TASK run on O vacancy with 2 N in place of 2 O beside it near the interface of amorphous Al2O3 on β-Ga2O3(-201), in the amorphous Al2O3, 1.1 Å away from interface 1 (remark: one site in one model; a metastable level in HSE06; the same calculation in HSE06 missed its lab check) finished: ε(-1/-2) − E_VBM(β-Ga2O3) = 4.21 eV
r2SCAN on HSE06 geometries run on HfSiO4 in I41/amd, Sb on Hf's site, charge 0, spin 1/2, about D2d symmetry (remark: this charge is never the stable one) finished: total net spin on hafnium atoms = 0.00 electrons, total net spin on oxygen atoms = 0.62 electrons, total net spin on antimony atoms = 0.35 electrons, total net spin on silicon atoms = 0.03 electrons
harmonic transition-state theory on RPBE//rev-vdW-DF2 run on dissociation of adsorbed HCOOH into CHOH* and O* on Ru(0001) bearing 2.9 trimethylenemethane per nm², 1.02 nm² cell, tmm: trimethylenemethane (remark: an adsorbed state may be short-lived; the barrier may be too high, as the path starts above the reactants' lowest state) finished: common logarithm of the rate constant of the back reaction in s⁻¹ per site, at 300 °C and unit coverages = 4.1
r2SCAN+rVV10//rev-vdW-DF2 run on Al(CH3)2Cl* → Al(CH3)Cl* + CH3* on the (110) face of IrAl, Al/Ir-terminated, with 2.9 PF3 nm⁻² preadsorbed, surface cell area 1.02 nm² (remark: the same calculation in rev-vdW-DF2 missed its lab check on clean surfaces' barriers; the saddle has no imaginary mode on a rigid slab; the clean surface's value is doubtful) finished: transition-state energy relative to that on the clean surface, both referenced to the gas phase = 0.10 eV
r2SCAN on HSE06 geometries run on o-hafnium oxide in Pca21, Mg-Ta pair (Mg_Hf–Ta_Hf), charge 0, spin 1/2, about C1 symmetry, nucleus: O with 3 Hf at 2.01 to 2.22 Å, 2.58 Å from the atom with the most spin (remark: this charge is never the stable one; the electron may be partly the host's own) finished: ¹⁷O NQCC = 1.82 MHz, Voronoi spin population of the atom = 0.087 electrons
r²SCAN run on non-centrosymmetric orthorhombic Pca21 ZrO2 with S on 1.56% of the anion positions, homogeneous switching via polar/spacer layer exchange, stress-free Zr32O63S cell (remark: not checked against measurements; the saddle didn't fully converge) finished: ΔEsw (switching barrier) = 49.3 meV per formula unit
r2SCAN on HSE06 geometries run on c-silicon, Au-Li pair (Au_Si–Li_i), charge -1, spin 1/2, about C1 symmetry, nucleus: Si with 3 Si at 2.34 to 2.37 Å, 1 Au at 2.44 Å and 1 Li at 2.71 Å, with the most spin (remark: the isotropic part lacks core polarization) finished: ²⁹Si Fermi contact term = -172 MHz, axial component b of the ²⁹Si hyperfine tensor (A∥ = a + 2b) = -28.6 MHz
LAK on r2SCAN geometries run on amorphous 10:1:1 indium-gallium-zinc oxide, In atom (bonded to 5 O at 2.03 to 2.26 Å), melt-quench model no. 5, without defects (remark: such values missed their lab check, which had only other elements; a learned potential made the glass) finished: quadrupole coupling constant C_Q of ¹¹⁵In = 237 MHz
G0W0@ωB97X-D3(BJ)//ωB97X-D3(BJ) run on gaseous BMe2(CH2tBu), name: dimethyl(neopentyl)borane finished: BE of occupied level 1 (levels counted from the highest, degeneracies grouped) = 10.4 eV, BE of occupied level 2 (levels counted from the highest, degeneracies grouped) = 10.8 eV, BE of occupied level 3 (levels counted from the highest, degeneracies grouped) = 11.6 eV, BE of occupied level 4 (levels counted from the highest, degeneracies grouped) = 12.2 eV, BE of occupied level 5 (levels counted from the highest, degeneracies grouped) = 12.9 eV, BE of occupied level 6 (levels counted from the highest, degeneracies grouped) = 13.5 eV
DD-PBE0 on r2SCAN geometries run on an extra W atom in amorphous Si3N4, charge +3, Fermi level at mid-gap, mean over cells' lowest sites (remark: not checked against measurements; a learned potential made the glass; the guest binds to a flaw of the glass in some cells; the glass settled further in some cells) finished: dissolution energy with respect to a free W atom = -2.92 eV
r²SCAN run on CoSi in P213, B20 structure, in tension along [110], other stresses relaxed finished: ΔV/V0 at 1% tensile strain = 0.5 %, ΔV/V0 at 2.5% tensile strain = 1.2 %, ΔV/V0 at 5% tensile strain = 2.4 %, ΔV/V0 at 7.5% tensile strain = 3.6 %, ΔV/V0 at 10% tensile strain = 4.8 %, ΔV/V0 at 12.5% tensile strain = 5.8 %
PBEsol ΔSCF on r2SCAN+rVV10 geometries run on bare RuAl(110), O atom (bonded to C; O-C 1.15 Å; one of 2 alike) of intact adsorbed dicobalt hexacarbonyl tert-butylacetylene, coverage 1.00 per nm² (remark: its lab check passed, but had no case like this; partly dissociated, with a bond stretched by over 18%; at best metastable, as a reacted form is lower; a charge-transfer final state, so the main line may lie higher) finished: O 1s binding energy (referenced to the Fermi level, calibrated to one measured line) = 532.25 eV
r2SCAN + Landauer transport run on Mn in the Cu (fcc) Σ27 (115)[1-10] symmetric tilt grain boundary, replacing Cu, 1.0 solute atoms per nm² (remark: this method missed its lab check on pure metals' clean boundaries; may depend on the cell's size; what a magnetic solute adds depends strongly on the functional; may not be converged; the boundary changed form in its last relaxation) finished: added area-specific resistance vs. the undoped boundary = 0.023 fΩ m², specific resistance (resistance × area) = 0.145 fΩ m², R̄ = 14.0 %, area-normalised Landauer conductance, G/A = 0.9710 ×10¹⁵ S/m²
HSE06 run on α-gallium nitride, F-In pair (F_N–In_Ga), charge +1, spin 1/2, about Cs symmetry, nucleus: In with 3 N at 2.12 Å, part of the defect and with the most spin (remark: this charge is never the stable one) finished: quadrupolar coupling constant CQ of ¹¹⁵In = 227 MHz, EFG asymmetry parameter η = 0.01, Voronoi spin population of the atom = 0.322 electrons, site-projected net spin of s character (PAW sphere) = 0.118 electrons, Np↑ − Np↓ in the atom's PAW sphere = 0.114 electrons, d-projected spin magnetization within the atom's PAW sphere = -0.001 electrons
ωB97M-V/SMD//B3LYP-D4 run on hydrolytic cleavage of the Si-O bond in aqueous Si(CH3)(OH)2-OSiH3 (a cluster representing a low-k OSG dielectric), 2 additional explicit water molecules, pure water, associative mechanism (remark: this method missed its lab check) finished: in vacuo electronic energy contribution to the free energy of activation at 25 °C = 53.6 kJ mol⁻¹, continuum solvation contribution to ΔG‡ at 25 °C = 0.9 kJ mol⁻¹, zero-point component ΔE_ZPE of the Gibbs activation energy at 25 °C = 8.3 kJ mol⁻¹, ΔH_therm contribution to ΔG‡(25 °C) = -9.8 kJ mol⁻¹, entropic contribution (−TΔS‡) to the Gibbs free energy of activation at 25 °C = 63.6 kJ mol⁻¹
PBEsol run on Co50Ti50 in the amorphous state, quenched from the melt, started from a ferromagnetic spin configuration (remark: a learned potential made the glass) finished: ρ = 6.85 g/cm³